Calculated properties

| formula | symmetry | system | method | remark | result |
|---|---|---|---|---|---|
| gaseous Cu(acac)(CO) | - | name: (acetylacetonato)(carbonyl)copper | r2SCAN-D4//ωB97X-D3(BJ) | not checked against measurements; an electronic state is unsure | vertical ionization energy 8.00 eV |
| dissociation of adsorbed CH2CHC into adsorbed CHCHC and H on Rh(211) | - | - | harmonic transition-state theory on rev-vdW-DF2 | this method missed its lab check on barriers | log10 of the forward rate constant in s⁻¹ (200 °C) 10.5; log10 of the forward rate constant in s⁻¹ (300 °C) 11.0; log10 of the forward rate constant in s⁻¹ (400 °C) 11.3; log10 of the backward rate constant in s⁻¹ (300 °C, per site at unit coverages) 7.7 |
| H2O on AlN(10-10) with full OH coverage of the top Al atoms and full H coverage of the top N atoms (one per atom) | - | coverage 1.08 × 10¹⁴ cm⁻², molecular state | r2SCAN+rVV10 | the surface is metastable, as it has a lower form | shortest hydrogen bond (O-H···O, from the adsorbate's H to the acceptor) 1.72 Å; largest change in O-H bond length on adsorption 0.027 Å |
| cubic diamond (C) | - | point defect Cr_C, neutral defect with 2 unpaired electrons | r2SCAN + T-matrix and Boltzmann transport | this method missed its lab check; leaves out scattering by the defect's spin or reorientation | lattice thermal conductivity at 300 K (1e17 defects/cm³) 2320 W/(m K); lattice thermal conductivity at 300 K (1e18 defects/cm³) 2160 W/(m K); lattice thermal conductivity at 300 K (1e19 defects/cm³) 1510 W/(m K); lattice thermal conductivity at 300 K (1e20 defects/cm³) 572 W/(m K) |
| alpha-quartz SiO2 | P3221 | As_Si–C_O, charge 0, spin 1/2, about C1 symmetry, nucleus: C with 1 O at 1.35 Å, 1 Si at 1.85 Å and 1 As at 1.89 Å, part of the defect and with the most spin | PBEsol on HSE06 geometries | - | isotropic ¹³C hyperfine coupling a 57.1 MHz; axial ¹³C hyperfine coupling b (A∥ = a + 2b) 61.6 MHz; net spin on the atom (in its Voronoi cell) 0.668 electrons |
| wz-AlN with a cation-site Y concentration of 8.33% | - | (0001) film, -1% biaxial strain, one Al44Y4N48 SQS | DFT (r2SCAN) | the same calculation in r2SCAN+rVV10 missed its lab check | electromechanical coupling kt² 6.5 % |
| Al(CH3)Cl2 on the mixed aluminum/scandium-terminated Al3Sc (111) surface | - | - | rev-vdW-DF2 | this method missed its lab check on binding energies | harmonic free energy of adsorption at 10 Pa (200 °C) -0.43 eV; harmonic free energy of adsorption at 10 Pa (300 °C) -0.18 eV; harmonic free energy of adsorption at 10 Pa (400 °C) 0.07 eV |
| clean Cu(111) | - | reaction Hf(NMe2)4 → C8H23HfN4* + H* (by C-H scission; Hf(NMe2)4 = tetrakis(dimethylamido)hafnium) at a full inhibitor layer of pyridine (bound by pyridine → C5H4N* + ½ H2; 4.7 per nm²), less one molecule per cell,, surface cell area 1.48 nm² | r2SCAN+rVV10 | not checked against measurements; a product has no bond to the surface, and might desorb | reaction energy (from the separated reactants to the adsorbed products) 0.23 eV |
| 16-formula-unit anatase TiO2 cell containing 4 F_O and 1 titanium vacancy (V_Ti) | - | stress-free, lowest-energy arrangement identified | HSE06 on r2SCAN+rVV10 geometries | the same calculation in r2SCAN+rVV10 missed its lab check; these methods wrongly put other TiO2 phases below rutile | energy relative to the rutile phase -64.4 meV per formula unit |
| thallium impurity at the CSL Σ9 (221)[1-10] symmetric tilt boundary in fcc gold | - | solute concentration at the boundary of 1 atom/0.77 nm² | DFT (PBEsol) | only its sign in r2SCAN was checked against measurements | Rice-Wang change in the work of separation per solute atom (negative if embrittling) (solute left where the cleavage finds it) -0.65 eV |
| GaN (gallium nitride) | P63mc | I1-type BSF on (0001), free-hole density of 2×10²⁰ /cm³ | LDA on r2SCAN geometries | not checked against measurements | fault energy 18.7 mJ/m² |
| gaseous AsBr3 | - | name: arsenic tribromide | binary-encounter-Bethe (BEB) theory on Hartree-Fock orbitals with an ωB97M-V threshold | not checked against measurements | peak total electron-impact ionization cross section 15.0 Å²; electron energy at the peak of the ionization cross section 62 eV |
| BN | F-43m | Fe on B's site | hybrid DFT (HSE06) | this method missed its lab check on levels | zero phonon line (hole capture at charge -1) 3.23 eV; relaxation energy (hole capture at charge -1) 0.39 eV; mean phonon energy (hole capture at charge -1) 145 meV; lower bound on the Huang Rhys factor (hole capture at charge -1) 2.7; classical barrier to nonradiative capture (hole capture at charge -1) 5.17 eV; emission peak if radiative (hole capture at charge -1) 2.84 eV |
| (111) face of silicon with one hydrogen atom chemisorbed on each outermost atom | - | band of the antisymmetric Mo-O stretch of O bonded to Mo (one mode per cell) at the reacting site after the step Si-H* + MoO2Cl2 → Si-MoO2Cl* + HCl, 1.2 nm² surface cell | rev-vdW-DF2 | the product may have lower forms | mean length of the stretching bonds 1.700 Å |
| zinc-blende SiC | - | P_Si–H_i, charge-state-specific ground-state geometry | hybrid DFT (HSE06) | not checked against measurements | isotropic principal value of the elastic dipole (positive if it expands the crystal) (charge 0) -0.6 eV |
| amorphous In-Ga-Zn oxide (In:Ga:Zn = 1:2:1) | - | In atom (bonded to 5 O; to 6 O without the defect; 3.68 Å from the defect) at an O vacancy holding one H (charge -1; as H on metal; the missing O was bonded to 3 In and 1 Ga; nearest metals Ga at 2.3 Å, In at 2.3 Å, In at 2.4 Å, In at 2.5 Å and Zn at 3.1 Å) | DFT (r2SCAN) | not checked against measurements; a learned potential made the glass; it may ionize in a larger cell; metals trap two of the electrons, and in HSE06 such forms are almost never as stable as charge +1; includes a lasting rearrangement of the glass; without the cell's charged background, about 0.2 eV higher per unit of positive charge; with the core hole its sign may differ | initial-state In 1s binding-energy shift (relative to its element's mean in the defect-free film) 0.22 eV; initial-state In 1s binding-energy shift (relative to the same atom without the defect) -0.07 eV |
| amorphous InGaZnO4 (cooled at 3 K/ps) | - | O atom (bonded to 3 Ga and 1 Zn at 1.93 to 2.29 Å), defect-free, quenched sample 4 | DFT (r2SCAN) | such values missed their lab check; a learned potential made the glass; the sign means little, as η is near 1 | quadrupole coupling C_Q of ¹⁷O -2.76 MHz; field-gradient asymmetry η 0.94 |
| substitution of CH3O3S⁻ for H2O in aqueous [Al(H2O)6]³⁺ to form [Al(CH3O3S)(H2O)5]²⁺ | - | ligand, in any protonation state: methanesulfonate | r2SCAN-D4/SMD//B3LYP-D4 with no outer waters | the same calculation in ωB97M-V/SMD missed its lab check; the method's mean absolute error on like measurements is 8.8 log units | log10 of the binding constant at 25 °C 4.9 |
| purple plague (AuAl2) | Fm-3m | - | RPBE | not checked against measurements | ballistic conductance per area (across the (001) plane) 0.729 ×10¹⁵ S/m²; ballistic conductance per area (across the (110) plane) 0.702 ×10¹⁵ S/m²; ballistic conductance per area (across the (111) plane) 0.743 ×10¹⁵ S/m²; ballistic conductance per area (mean over all planes) 0.726 ×10¹⁵ S/m² |
| β-Ga2O3 | C2/m | point defect Ag_Ga, Ga site with 6 O ligands, mean bond length 2.00 Å, net spin moment 0 μB when the charge is +2 and 1 μB when it is +1 | hybrid DFT (HSE06) | the host also self-traps holes; such barriers missed their lab check, and real ones can be far lower | classical capture barrier from the configuration-coordinate curves (hole capture at charge +1) 0.09 eV; Marcus capture barrier (hole capture at charge +1) 0.09 eV |
| a free-standing (011) film of 8 cation layers cut from polar orthorhombic (Pca21) Hf0.5Zr0.5O2 | - | polar axis c, Hf and Zr in alternate planes, with 3 × (O replaced by NH) on each face per 37 Å² cell | one-shot HSE06 on r2SCAN+rVV10 orbitals and geometries | not checked against measurements; includes the effect of the field from its faces' net charge; it may have no barrier to the lower form; rough, as the bare film leaves this phase; only metastable | energy change from the bare film (per O replaced by NH, taking up NH3 and giving off H2O, negative if favorable) 1.257 eV |
| wurtzite AlN with Sc on 41.7% of the cation sites | - | (0001) film at -3% biaxial strain, one quasi-random Al28Sc20N48 cell | r2SCAN+rVV10 | the same calculation in HSE06 missed its lab check | calculated band gap (counting any defect levels) 3.80 eV |
| β-Si3N4(0001) surface with 6.0 NH2 groups and 6.0 NH groups per nm² | - | etch step (*N)2(*NH)GeF + HF(g) → (*N)2GeF2···*NH2 (HF adding across the Ge-N back bond (to *NH); Ge in place of the reacting Si atom), cell area 1.50 nm² | transition-state theory on RPBE//r2SCAN+rVV10 | r2SCAN+rVV10 missed its lab check on barriers; a higher saddle may lie on the way | log10 of the rate of crossing the barrier in s⁻¹ (from the gas at 1 Torr, per free site, 250 °C) -6.5; log10 of the rate of crossing the barrier in s⁻¹ (from the gas at 1 Torr, per free site, 600 °C) -3.0; log10 of the rate constant of crossing the barrier in s⁻¹ (from the adsorbed state, 25 °C) -10.6; log10 of the rate constant of crossing the barrier in s⁻¹ (from the adsorbed state, 250 °C) -0.7; log10 of the rate constant of crossing the barrier in s⁻¹ (from the adsorbed state, 600 °C) 4.6 |
| thermally activated (plasma-free) ALD of NiSi2 on NiSi2(111) with Si termination, half-cycles in the order NiCl2, Si3H8 | - | doses: 10 Pa for 2 s then 100 Pa for 10 s, with 5 s purges | a mean-field microkinetic model on RPBE//rev-vdW-DF2 (worse than guessing on published processes) | this model missed its lab check; growth from the precursor alone may be false; some by-products' volatility is assumed; saturation is unsure, as dense layers rebuild the surface; no growth of NiSi2; that may be false, as this functional puts deposition too far uphill; not yet steady | net Ni growth per cycle (200 °C) 0.00 atoms/nm²; net Si growth per cycle (200 °C) 0.00 atoms/nm²; net Ni growth per cycle (300 °C) -0.0087 atoms/nm²; net Si growth per cycle (300 °C) 0.00 atoms/nm² |
| In-Ga-Zn oxide (amorphous, 2:2:1 metal atomic ratio) | - | In atom (bonded to 6 O; 2.79 Å from the defect) at interstitial H (charge -1; as H on metal; nearest metals In at 1.9 Å, In at 2.0 Å, In at 2.8 Å, In at 3.1 Å and In at 3.4 Å) | DFT (r2SCAN) | such values missed their lab check, which had only other elements; a learned potential made the glass; usually not the lowest form at this charge | quadrupole coupling C_Q of ¹¹⁵In 99 MHz; field-gradient asymmetry η 0.83 |
| α-MoSi2 | I4/mmm | - | optB88-vdW | - | change in relaxed volume from rev-vdW-DF2's 1.4 % |
| N vacancy near the pseudomorphic Al0.25Ga0.75N/GaN(0001) interface | - | 3.5 Å into the Al0.25Ga0.75N from interface 1, the Ga-face (0001) of GaN against Al0.25Ga0.75N, site bonded to 1 Al + 3 Ga | hybrid DFT (HSE06) | one site in one model | net spin moment (charge state +1) 0.00 μB; shortest distance across the vacancy, Ga-Ga (charge state +1) 3.17 Å |
| gas-phase dissociation Ta(NtBu)Br → Ta(NtBu) + Br | - | - | B2GP-PLYP-D3(BJ)//ωB97X-D3(BJ) | not checked against measurements; includes a large, rough spin-orbit shift; a ground state's spin is unsure | bond dissociation energy at 0 K 3.92 eV |
| molecular O2 trapped interstitially in an amorphous In/Ga/Zn oxide, In:Ga:Zn = 4:1:1 | - | void-edge site that at charge 0 holds end-on triplet O2, distal O not bonded to a metal, proximal O 2.48 Å from In, EF at the conduction band bottom, measured against gas-phase O2 | hybrid DFT (HSE06) | a learned potential made the glass; not checked against measurements, and a related check on crystals missed; without dispersion; one site in one model; includes a lasting rearrangement of the glass | formation energy (charge -1) 0.96 eV; formation energy (charge -2) 0.71 eV |
| gas-phase dissociation SiMe2Cl2 → SiMeCl2 + CH3 | - | - | B2GP-PLYP-D3(BJ)//ωB97X-D3(BJ) | not checked against measurements | bond dissociation energy at 0 K 3.90 eV |
| rock salt Al0.83Sc0.17N with Ga on 50% of the cation sites | - | stress-free, one quasi-random Ga24Al16Sc8N48 cell | DFT (PBEsol) | the same calculation in HSE06 missed its lab check | calculated band gap (counting any defect levels) 1.89 eV |
| the gas-phase reaction TiCl4(NH3) → TiCl4 + NH3 | - | - | r2SCAN-D4//PBE0-D3(BJ) | not checked against measurements | bond dissociation enthalpy at 298 K 64.5 kJ/mol |